Calculated properties

PBE gives alpha-FeSO$_4$ (uniaxially strained by +1.2% along [100]) a calculated E$_g$ of 0.00 eV.
LDA predicts that PtSSe (P3m1, #156) has an atomic volume of 18.1 Å3/atom.